Simulation summary

Cs₄NaBi₂ (R-3m) / r2SCAN+rVV10 / computed band gap 0.14 eV
Rb₂CuGaF₆ (Fm-3m) / DFT-HSE06 / net magnetic moment 0.00 μB/atom
BaPt (Pnma) / DFT-r2SCAN / computed band gap 0.00 eV
Ti₃InB (Pm-3m) / DFT-PBEsol / density 5.68 g/cm³ / states at Fermi level 0.73 per eV per atom
La₃Ga (Cmcm) / DFT-PBE / density 6.23 g/cm³ / energy above competing phases 43 meV/atom / cohesive energy 4.10 eV/atom / states at Fermi level 1.62 per eV per atom
Na₂BeTiO₄ (Pc) / DFT-r2SCAN / computed band gap 5.07 eV
Lu₂ZrF₁₀ (Pmma) / DFT-r2SCAN / net magnetic moment 0.00 μB/atom
LuWSe₂Br₃ (P3) / r2SCAN+rVV10 / formation energy -1.42 eV/atom